wurtzite AlN was studied in G0W0 from r2SCAN, where its computed least direct gap by G0W0 with spin-orbit coupling equals 6.37 eV and its computed excess of the least direct gap over the band gap by G0W0 with spin-orbit coupling equals 0.00 eV.

Within DFT-r2SCAN, Mg$_{2}$Ag$_{5}$ (#15) is found to have a density of 7.94 g/cm³, an energy above competing phases of 23 meV/atom, a cohesive energy of 2.66 eV/atom and a states at Fermi level of 0.27 per eV per atom.

Within AMSET without the carriers' screening of phonons (r2SCAN's bands fitted to HSE06's, with spin-orbit coupling), Hg$_{2}$CdZnS$_{4}$ (#82) (temperature: 600, bands: hse06, carriers: electrons, doping: 19) is found to have a Seebeck coefficient with 10¹⁹ electrons per cm³ at 600 K by AMSET of -155 μV/K, a peak power factor with electrons at 600 K by AMSET of 3.0 μW/(cm K²), a peak power factor with electrons at 600 K by AMSET along the best axis of 3.0 μW/(cm K²), a ratio of the best axis's peak power factor with electrons at 600 K by AMSET to the worst axis's at that doping of 1.1 and a peak figure of merit with electrons at 600 K for an assumed lattice of 0.15.

Within DFT-HSE06, YCuW2O8 (P2/c, no. 13) is found to have a computed least direct gap of 2.62 eV, a computed band gap with spin-orbit coupling of 2.42 eV, a density of 7.21 g/cm³ and an energy above competing phases of 48 meV/atom.

Li$_{3}$Ni$_{4}$TiO$_{8}$ (#12) was studied in DFT-r2SCAN, where its largest atomic moment equals 1.59 μB, its magnetisation equals 0.25 T, its size of the spin polarisation at Fermi level equals 100 % and its lead of parallel spins over the best other order equals -87 meV per magnetic atom.

Within HSE06+D3, In2TiF6 (P-3m1) is found to have a net moment of 0.00 μB/atom.

ordered ScSe$_{0.2}$S$_{0.8}$ (#166) was studied in DFT-r2SCAN, where its resistivity at 300 K of a square wire 8 nm wide in r2SCAN equals 54.1 μΩ cm.

Within DFT-r2SCAN, a GeS$_{2}$(110) slab (#122) is found to have a surface energy of 0.49 J/m2.